Simulation summary

formula & symmetry & case & method & remark & result \\
\hline
interstitial O near the interface of amorphous Al2O3 on amorphous InGaZnO4 & - & 4.1 Å into the amorphous InGaZnO4 from interface 2, bonded to 1 Ga + 1 O + 1 Zn at charge 0, bonded to 1 Al + 2 In + 1 Zn at charge -2 & HSE06 & one site in one model; a metastable level; includes a wider rearrangement of the stack; not converged with the cell's size; its depth differs with its charge; this method missed its lab check & -1/-2 trap level above the valence band edge of amorphous InGaZnO4 1.07 eV; separation between the amorphous InGaZnO4 conduction-band edge and the -1/-2 trap level, EC − Et 1.55 eV; -1/-2 trap level above the valence band edge of amorphous Al2O3 0.98 eV; separation between the amorphous Al2O3 conduction-band edge and the -1/-2 trap level, EC − Et 4.45 eV \\
amorphous GaZnO_x (Ga/Zn = 1/5) & - & Zn atom (bonded to 3 O and 1 H; to 4 O without the defect; 1.67 Å from the defect) at interstitial H (charge -1; as H on metal; nearest metals Zn at 1.6 Å, Zn at 1.7 Å, Ga at 3.3 Å, Zn at 3.4 Å and Zn at 3.5 Å) & LAK on r2SCAN geometries & such values missed their lab check; a learned potential made the glass; usually not the lowest form at this charge; includes a lasting rearrangement of the glass & ⁶⁷Zn quadrupole coupling constant (C_Q) 27.8 MHz \\
otherwise H-saturated Ge(110) & - & reaction SiH2Br2(g) → SiH2Br* + Br* (dissociative adsorption) at two bonded surface atoms (bare Ge and bare Ge), surface supercell of 1.36 nm² & r2SCAN+rVV10 & this method missed its lab check on barriers & transition-state energy relative to the adsorbed state 0.25 eV; apparent activation energy (TS relative to the separated reactants) -0.19 eV; barrier for the reverse reaction 1.65 eV; overall energy barrier (largest rise from any state to a later one) 0.25 eV \\
Si/Ti-terminated Ti5Si3(0001) with adsorbed CO2 & - & - & detailed balance with unit sticking on r2SCAN+rVV10//rev-vdW-DF2 & the same calculation in rev-vdW-DF2 missed its lab check on binding energies; run without spin, with rev-vdW-DF2's change with spin added; the program warned about an electronic state & log10 of the desorption rate constant in s⁻¹ at 200 °C -9.5; log10 of the desorption rate constant in s⁻¹ at 300 °C -5.0; log10 of the desorption rate constant in s⁻¹ at 400 °C -1.9 \\
clean m-HfO2(-111) & - & one impact of a neutral 50 eV Ar atom, polar angle 30° from the surface normal, flight line 1.97 Å from O 1.0 Å down from the top and 0.48 Å from Hf 1.5 Å down from the top, slab temperature 0 K, depth = distance below the highest host atom, negative if above & r2SCAN molecular dynamics & one trajectory, not a mean & substrate kinetic energy Ek at 362.6 fs 7.11 eV \\
interstitial O near the interface of amorphous HfO2 on amorphous InGaZnO4 & - & 6.9 Å into the amorphous InGaZnO4 from interface 2, bonded to 1 In + 1 O + 1 Zn at charge 0, bonded to 1 Ga + 3 Zn at charge -2 & HSE06 & one site in one model; the glass itself may hold the carrier; includes a wider rearrangement of the stack; the defect moves or rebonds away from this site; not converged with the cell's size; its depth differs with its charge; this method missed its lab check & 0/-2 trap level above the valence band edge of amorphous InGaZnO4 1.66 eV; separation between the amorphous InGaZnO4 conduction-band edge and the 0/-2 trap level, EC − Et 0.96 eV; 0/-2 trap level above the valence band edge of amorphous HfO2 1.10 eV; separation between the amorphous HfO2 conduction-band edge and the 0/-2 trap level, EC − Et 4.46 eV \\
α-quartz SiO2(0001) with a geminal silanol density of 9.7 nm⁻² & - & etch step (*O)SiCl3 + HCl(g) → *OH + SiCl4(g) (HCl breaking the last Si-O back bond; once the site has reacted with 1 HCl), in-plane cell area of 1.44 nm² & r2SCAN+rVV10 & - & Si-Cl distance at the transition state (a bond that the reaction forms) 2.38 Å; O-H distance at the transition state (a bond that the reaction forms) 1.32 Å; scissile Cl–H bond length in the transition structure 1.46 angstrom; scissile Si–O bond length in the transition structure 1.75 angstrom; ν_imag(TS) (lower bound) 766 1/cm \\
reaction Si2H6* → 2 SiH3* on Si-terminated IrSi(011) (axes b < a < c) precovered with 2.5 CH2CHCH2 per nm² & - & A = 1.57 nm² & rev-vdW-DF2 & this method missed its lab check on clean surfaces' barriers; it may split as it lands; the path may rise further; only an estimate, as no saddle converged & forward activation barrier from the adsorbed reactant 0.24 eV \\
bare wurtzite ZnO(10-10) surface & - & surface Zn atom (bonded to 3 O, and to F of the adsorbate; 0.1 Å above the adsorbate-free surface's top heavy atom; one of 2 alike) beside the adsorbed product of the step WF6 → WF5* + F*, adsorbed at an areal density of 0.75/nm² & r2SCAN ΔSCF on r2SCAN+rVV10 geometries & its lab check passed, but had no case like this; its calibration, in a metal, may not carry over; the product may have lower forms & Zn 2p3/2 core-level binding energy (CLBE, from the surface's pre-adsorption vacuum level, aligned to one measured peak) 1026.87 eV \\
amorphous In-Ga oxide (In:Ga = 3:1) & - & In atom (bonded to 6 O; 3.91 Å from the defect) at interstitial H (charge -1; as H on metal; nearest metals In at 1.8 Å, In at 1.9 Å, Ga at 2.8 Å, In at 3.1 Å and In at 3.4 Å) & r2SCAN & such values missed their lab check, which had only other elements; a learned potential made the glass; usually not the lowest form at this charge & ¹¹⁵In NQCC (C_Q) 208 MHz; electric field gradient asymmetry parameter 0.85 \\
Al & Fm-3m & Si-H pair (Si on Al's site and interstitial H), 108-site supercell, 3.26 Å apart, sharing 2 host neighbours, H beside 4 Al & RPBE on rescaled r2SCAN geometries & not checked against measurements & binding energy (positive for attraction) -0.011 eV \\
bare Pt(111) & - & ordered monolayer of the sulfonic acid C6H6O3S (R-SO3H → RSO3* + ½ H2, R = phenyl), 3.75 molecules per nm², 1 per cell & rev-vdW-DF2 & this kind of calculation missed its lab check; such tilts were far too large; includes a rearrangement of the surface & tilt angle of the tails relative to the surface normal 5 ° \\